When Mn2NiSn (P4/mmm, No. 123) is calculated with MACE-MPA-0 (machine-learned potential), the formation enthalpy is -0.02 eV atom⁻¹.

We ran MACE-MPA-0 (machine-learned potential) on Hg3CdS2Se2 (R-3m, No. 166) and found that its formation enthalpy is -0.14 eV atom⁻¹.

We ran PBEsol on Ti3Pt4Bi4 (I-42m, No. 121) and found that its formation enthalpy is -0.50 eV atom⁻¹.

We ran PBEsol on La2Pd4Pt2Al (C2/m, No. 12) and found that its formation enthalpy is -0.89 eV atom⁻¹.

We ran PBEsol on MoWB (P4/mbm) and found that its formation enthalpy is -0.34 eV atom⁻¹.

We ran rVV10 on SiP4Se7 (P-3m1, No. 164) and found that its formation enthalpy is 0.08 eV atom⁻¹.

When Cr3Si-type Nb3Pt is calculated with PET-OMat-S (machine-learned potential), the formation enthalpy is -0.43 eV atom⁻¹.

We ran MACE-MPA-0 (machine-learned potential) on HfRhGa (P-62m, No. 189) and found that its formation enthalpy is -0.85 eV atom⁻¹.

We ran BEEF-vdW on Ir5CoAl4 (P4/mmm, No. 123) and found that its formation enthalpy is -0.73 eV atom⁻¹.

When BaSrZn2 (R3m, No. 160) is calculated with r2SCAN+SOC, the formation enthalpy is -0.20 eV atom⁻¹.

We ran HSE06+D3(BJ) on Al4Te2SeS (R3m, No. 160) and found that its formation enthalpy is -0.59 eV atom⁻¹.

We ran N12 on Pt3AgAu (Cm, No. 8) (Cm ordered phase) (remark: doubtful: it includes the strain energy of another functional's geometry) and found that its formation enthalpy is 0.00 eV atom⁻¹.